When Co3Pt2PdNi6 intermetallic (Pmm2) is calculated with r2SCAN, the calculated band-gap energy is 0.00 eV.
When TiCu2 (Cmcm) is calculated with HSEsol, the calculated band-gap energy is 0.00 eV.
When 1T-TaS2 (P-3m1) (+1% uniaxial strain along [11-20]) is calculated with PBEsol, the calculated band-gap energy is 0.00 eV.
We ran HSE06 on Nb2Ti3S2Se8 (P3m1) and found that its calculated band-gap energy is 0.00 eV.
When PbTiO3 (Amm2) is calculated with PBEsol, the calculated band-gap energy is 1.86 eV.
We ran PBEsol on calcium cerium palladium arsenide (CaCePd2As2) (Pnnm) (remark: doubtful: the gap is so narrow that the bands may be crossed or inverted) and found that its calculated band-gap energy is 0.10 eV.
When ordered Cs0.5K0.5InF3 (R3) (+1.6% (10-10) biaxial strain) is calculated with LDA, the calculated band-gap energy is 2.94 eV.
When ordered Cd0.5Mg0.5S0.5Te0.5 (I-4m2) is calculated with MS2, the calculated band-gap energy is 0.00 eV.
When CaCd (Fd-3m) is calculated with HSE06, the calculated band-gap energy is 0.00 eV.
When Rb4F3Br (Pmmm) (using the Cs4F3Br cell parameters) is calculated with HSE06, the calculated band-gap energy is 5.33 eV.
When lead tin sulfide (PbSn4S5) (R-3m) is calculated with HSE06, the calculated band-gap energy is 0.00 eV.
We ran r2SCAN on wurtzite-stannite Cu2ZnGeS4 (Pmn21) (+0.8% uniaxial strain along [010]) and found that its calculated band-gap energy is 0.91 eV. Measurements on unstrained Cu2ZnGeS4 (orthorhombic, Pmn21) find a band gap of 2.0 eV.